First-principles data

According to MACE-MPA-0 (machine-learned potential), cubic Y6Sc2O (Fm-3m, No. 225) has a compression modulus of 55 GPa.
At the PET-OMat-S (machine-learned potential) level, tetragonal UNiP2 (P4/nmm, No. 129) shows a compression modulus of 135 GPa.
According to DFT-LDA, trigonal AlPSnS (P3m1, No. 156) has a compression modulus of 37 GPa.
According to HSE06 hybrid DFT, tetragonal LiAgAl2Se4 (I-4, No. 82) (on the lattice of LiAgGa2Se4) has a compression modulus of 45 GPa.
According to DFT (PBEsol), RbAgSiF6 (P312) has a compression modulus of 27 GPa.
According to DFT (PBEsol), trigonal CdTiSeO6 (P-31c, No. 163) has a compression modulus of 131 GPa.
At the DFT (PBEsol) level, tetragonal FeNi4Zn2Sn (P4/mmm, No. 123) (remark: not the ground state) shows a compression modulus of 170 GPa.
At the SevenNet-l3i5 (machine-learned potential) level, CrPt2Zn (P4/mmm) (remark: doubtful: it relaxed to a cell whose proportions differ from the given one's by over 8%) shows a compression modulus of 131 GPa.
According to SevenNet-l3i5 (machine-learned potential), tetragonal Ti2Co2Cu2InAl (P-4m2, No. 115) has a compression modulus of 142 GPa.
According to HSE06 hybrid DFT, cubic SnSTe (F-43m, No. 216) (on the lattice of ReSTe) has a compression modulus of 124 GPa.
At the r2SCAN meta-GGA level, LaIrGaSi (Cmcm) shows a compression modulus of 113 GPa.
At the HSE06+D3(BJ) level, triclinic C8H9N3O2Se2 (P-1, No. 2) shows a compression modulus of 13 GPa.
According to r2SCAN meta-GGA, tetragonal Ru8Cu (I4/mmm, No. 139) has a compression modulus of 300 GPa.
At the DFT (PBEsol) level, tetragonal Au2CdSiTe4 (I-42m, No. 121) shows a compression modulus of 55 GPa.
At the r2SCAN meta-GGA level, Be2Ge (Fm-3m) shows a compression modulus of 97 GPa.
According to r2SCAN meta-GGA, tetragonal Pt2CoAl3 (P4/mmm, No. 123) has a compression modulus of 206 GPa.